Compound; Symmetry; Case; Method; Remark; Top optical phonon [cm-1]
V₄MoC₄; I4/m; -; PBEsol; without LO-TO splitting; 740
InAl₃Sb₂As₂; Cm; (010) plane strained biaxially by -1.6%; PBEsol; without LO-TO splitting; 361
Mn2Fe2HfZrSi4; C222; +1.8% shear strain between [010] and [001]; SevenNet-0 (machine-learned potential); "doubtful: it relaxed to a cell whose proportions differ from the given one's by over 8%; without LO-TO splitting"; 501
BeCdSn₂SbAs₃; Cm; (001) plane strained biaxially by -3.6%; SG4; without LO-TO splitting; 524
RbLiCl₂; P4/nmm; ε_[001] = +0.8%, uniaxial; PBEsol; without LO-TO splitting; 390
Ca₂SrZr₂O₇; I4/mmm; -; MACE-MPA-0 (machine-learned potential); without LO-TO splitting; 757
Fe2Co3Sn; P-3m1; -; SevenNet-l3i5 (machine-learned potential); without LO-TO splitting; 257
Zr₃Ni; P4/mmm; -; MACE-MPA-0 (machine-learned potential); without LO-TO splitting; 154
TaSeS; P2/m; -; rVV10; without LO-TO splitting; 334
Ni₃In₂Bi; P6̄m2; -; optB88-vdW; without LO-TO splitting; 227
Ga₅AlP₆; P3m1; -; r2SCAN; without LO-TO splitting; 459
VFe4Pd; F-43m; -; MACE-MPA-0 (machine-learned potential); without LO-TO splitting; 294
CaCu₂Sn; P4/mmm; -; PBEsol; without LO-TO splitting; 241
RbNaTl₂Si₂; P4mm; -; PET-OMat-S (machine-learned potential); without LO-TO splitting; 197
AlB₂PAs₂; Imm2; pressurized to 10 GPa; PBEsol; without LO-TO splitting; 779
BaRhAsO6; P312; -; optPBE-vdW; without LO-TO splitting; 654